First-principles data

tetragonal YAg2Al2 (P4/nmm) / r²SCAN / cell parameter a 4.267 Å / cell length c 10.85 Å / ρ_calc 6.028 g cm⁻³ / average nearest-neighbour interatomic distance 2.680 Å / min. internuclear distance 2.483 Å
rhombohedral Co2MoSi3 (R3m), Sb_Si center (site 1 of 3), on 1 of 12 sublattice sites / r²SCAN / cell parameter a 3.844 Å / cell length c 19.23 Å / mean dopant–neighbour distance over the 10 closest atoms 2.665 Å / volume change per atom 2.995 %
Hf5S3Se7 (P3m1) / r2SCAN+D3(BJ) / cell parameter a 3.705 Å / cell length c 30.51 Å
V2WFe (Fm-3m) / r²SCAN / cell parameter a 5.924 Å / ρ_calc 10.91 g cm⁻³ / average nearest-neighbour interatomic distance 2.565 Å / min. internuclear distance 2.565 Å
tetragonal Ca2HfPt4Ga3 (P-4m2) / r²SCAN / cell parameter a 4.151 Å / cell length c 11.20 Å
rhombohedral Ag2Cu3Al2 (R3m) / r²SCAN / cell parameter a 2.781 Å / cell length c 44.84 Å
rhombohedral Ca4Zr3TaN8 (R-3m) / r²SCAN / cell parameter a 6.541 Å / cell length c 16.72 Å
tetragonal Rb5Cl4I (I4/mmm) / r²SCAN / cell parameter a 4.832 Å / cell length c 33.83 Å / ρ_calc 2.926 g cm⁻³ / average nearest-neighbour interatomic distance 3.300 Å / min. internuclear distance 3.248 Å
monoclinic ScNbO4 (C2/c) / HSE / cell parameter a 6.796 Å / lattice constant b 10.57 Å / cell length c 4.931 Å / ρ_calc 5.114 g cm⁻³ / average nearest-neighbour interatomic distance 1.919 Å / lattice angle β of the conventional cell 132.3 degrees
cubic LaAg4Zn (F-43m), Sm_La center, on 1 of 4 sublattice sites / GGA-PBEsol / cell parameter a 7.783 Å / mean dopant–neighbour distance over the 16 closest atoms 3.245 Å / volume change per atom -0.327 %
orthorhombic Pd2Au3In (Fddd), Ga_In center, 25% Ga doping / r²SCAN / cell parameter a 5.803 Å / lattice constant b 8.024 Å / cell length c 17.30 Å / mean dopant–neighbour distance over the 12 closest atoms 2.839 Å / volume change per atom -1.112 %
CsGeBiBr6 (P312) / HSE / cell parameter a 7.369 Å / cell length c 8.180 Å